Compound	Space group	System	Theory	Remark	Closest molybdenum–beryllium distance, charge state -2 [Å]
wurtzite BeO	P63mc	interstitial Mo	r2SCAN	this charge state isn't settled	1.91